First-principles data

At the DFT-r2SCAN level, SrZrPt2Zn2 (P-3m1) shows a volume per atom of 21 A^3/atom.
At the evGW0@r2SCAN level, GeSi7 (Cm, monoclinic) (-1.6% biaxial strain in the (001) plane) shows a calculated min. direct gap of 1.557 eV.